First-principles data

Task: estimate the RPBE//rev-vdW-DF2 result for SiBr(a) → Br(a) + Si(a) on the (110) face of molybdenum precovered with silicon at 14.3 atoms/nm² (slab cell with a surface area of 1.12 nm²) (remark: the surface itself rearranges; a lower path, on which other bonds change too, may exist; the clean surface's value is doubtful).
Answer: transition-state energy relative to that on the clean surface, both referenced to the gas phase 1.82 eV

Task: estimate the HISS result for Al_In defect near the interface between amorphous HfO2 and the amorphous In3GaZn2O8 beneath it (z = 1.5 Å into amorphous In3GaZn2O8, with z = 0 at interface 1) (remark: one site in one model; a metastable level in HSE06; includes a wider rearrangement of the stack; the same calculation in HSE06 missed its lab check).
Answer: E(+2/+1) − E_V, with E_V of amorphous In3GaZn2O8 1.67 eV